When Cd$_{6}$Pb$_{2}$S$_{3}$Se$_{4}$Te (Fmm2) is calculated with DFT (r2SCAN), the mean atomic volume is 30.8 Å3/atom.